DFT results

We ran vdW-DF on Sc2TiRh5B2 (P4/mbm, #127) and found that its density of states N(E) averaged over approximately EF ± 0.4 eV is 0.321 states/eV per atom.
We ran MACE-MPA-0 (machine-learned potential) on the (010) surface of V5Mo (C2/m) (8.5 Å film) and found that its surface energy is 2.52 J m-2.
When ordered CdS0.2Te0.4Se0.4 (C2/m, #12) is calculated with DFT-r2SCAN, the crystallographic density Dx is 6.790 g/cm^3, the mean nearest-neighbour distance is 2.788 Å, the length of lattice vector a is 12.93 Å, the b-axis length is 5.827 Å, the lattice parameter c is 9.178 Å and the β (conventional cell) is 134.6 °.
When Ca2HgSn (Fm-3m) is calculated with DFT-HSE06, the computed largest Eg near the Fermi energy is 0.296 eV and the computed E_gap (HOMO-LUMO) is 0.296 eV.
When a (100)-oriented Mg3SSe2 surface (Immm, #71) (9.5 Å film) is calculated with BEEF-vdW, the ionization potential is 5.13 eV.
When a (110)-oriented radium oxide surface (Fm-3m, #225) (10.0 Å film) is calculated with N12-SX, the computed smallest direct gap is 1.899 eV.
We ran WC on MgHfBi (Fmmm, #69) and found that its density of states N(E) averaged over approximately EF ± 0.4 eV is 0.457 states/eV per atom.
We ran DFT-PBEsol on a (001)-oriented Ir5Rh4 surface (Immm, #71) (17.1 Å film) and found that its density of states N(E) averaged over approximately EF ± 0.2 eV is 1.124 states/eV per atom.